compound & space group & theory & magnetisation with spins free to turn [T] & lead of the lowest order, collinear or not, over parallel spins [meV per magnetic atom] \\
\hline
cubic CrMn3O6 & Ia-3 & r2SCAN meta-GGA & 0.00 & 20 \\
trigonal Fe2Mg2Se5 & P-3m1 & r²SCAN+rVV10 & 0.00 & 374 \\